Simulation summary

transition-state theory on optB88-vdW//r2SCAN+rVV10 gives the reaction O-H* + PH3 → O-PH2* + H2 on dried amorphous SiO2, with strained, exposed Si and 1.4 free OH per nm² (1.45 nm² cell, gas at 10 Pa) (remark: r2SCAN+rVV10 missed its lab check on sticking probabilities; one patch of a glass that a learned potential made; other bonds change too; the slab has a lower form; with estimated vibrations) a log10 of the rate constant of the reaction from the adsorbed state in s⁻¹ (250 °C) of -17.6.